Calculated properties

crystal	symmetry	system	measured	method	calculated band gap [eV]
ZrTiSeO₅	Pm	-	-	rev-vdW-DF2	0.0
BaAl2S4	P4/nbm	(100) surface, 7.7 Å film	bulk BaAl2S4 (cubic, Pa-3): band gap = 4.1 eV	r²SCAN	4.0
Nb8V2Mo	C2/m	(100) surface, 15.1 Å film	-	HSE06	0.0
Mg4PdBi	-	(001) film, about 10 Å thick (on the ordered crystal's own axes), with In for the outermost Mg	-	r²SCAN	0.0